Simulation summary

DFT-r2SCAN gives GeSi5N8 (I-4) (+1% biaxial strain in the (110) plane) a c-axis lattice parameter of 6.599 Å, a calculated density of 3.869 g/cc, an average nearest-neighbour interatomic distance of 1.752 Å, a shortest Si–neighbor distance in the first coordination shell of 1.730 Å, a maximum distance from Si to its first-shell neighbors of 1.771 Å and an ε⊥ (normal to the (110) plane) of -0.549 %.
DFT-PBE gives trigonal Te (P3121) a c-axis lattice parameter of 5.960 Å and a calculated density of 6.056 g/cc. Experiment gives it a = 4.45, c = 5.92 Å (hexagonal) and a density of 6.24 g/cm³ (hexagonal-rhombohedral, metallic).
DFT-r2SCAN gives ordered W0.375Mo0.625N (#12) (uniaxial strain ε = -2% along [001]) a c-axis lattice parameter of 9.675 Å.
DFT-PBEsol gives Mg4GeSiO8 (#156) (ε_biax = +0.75% in the (10-10) plane) a c-axis lattice parameter of 4.907 Å, a calculated density of 3.569 g/cc, an average nearest-neighbour interatomic distance of 1.812 Å, a shortest Mg–neighbor distance in the first coordination shell of 2.026 Å, a maximum distance from Mg to its first-shell neighbors of 2.268 Å and an ε⊥ (normal to the (10-10) plane) of -0.582 %.